wurtzite GaN (P63mc), Ir on Ga's site, charge 0, spin 1, about Cs symmetry, nucleus: Ga with 4 N at 1.94 to 1.97 Å, 3.26 Å from the atom with the most spin / HSE06 (remark: the isotropic part lacks core polarization) / principal ⁶⁹Ga hyperfine value (smallest in size): 16.1 MHz / principal ⁶⁹Ga hyperfine value (middle in size): 16.3 MHz / principal ⁶⁹Ga hyperfine value (largest in size): 19.4 MHz
β-gallium(III) oxide (C2/m, No. 12), S replacing O neighboring S replacing O, charge +1, spin 1/2, on the O site with 3 Ga at a mean 1.91 Å and the O site with 3 Ga at a mean 1.91 Å, about Ci symmetry, nucleus: Ga with 3 O at 1.81 to 1.83 Å and 1 S at 2.22 Å, 2.22 Å from the atom with the most spin, mean of 2 alike / HSE06 (remark: this charge is never the stable one; the isotropic part lacks core polarization) / principal ⁶⁹Ga hyperfine value (smallest in size): -24.7 MHz / principal ⁶⁹Ga hyperfine value (middle in size): -27.0 MHz / principal ⁶⁹Ga hyperfine value (largest in size): -29.9 MHz